CoFeBi2O8 (Cmmm), at 3 GPa / HSE / maximum spin magnetic moment on a single atom: 2.481 Bohr magnetons